Hg3S2Se in P3m1 by MACE-MPA-0+D3(BJ) (machine-learned potential) -> shear modulus (Hill average) 11.18 GPa, Young's modulus (Hill average) 31.26 GPa, elastic constant C11 71.44 GPa, elastic constant C12 42.06 GPa, elastic constant C13 38.34 GPa, elastic constant C33 81.06 GPa
tetragonal Au8O3S in P-42m, #111, (001) biaxial strain, ε = +1.6% by HSE06@PBE -> computed band gap 1.49 eV
RuCoSi4 in R-3m, at 16 GPa by PBEsol -> volume 12.7 Å³ per atom
tetragonal K2TaNbO6 in P4/mmm, #123, under +1.8% shear between [001] and [100] by LDA (remark: doubtful) -> hole mass (harmonic mean over directions) 1.428 m_e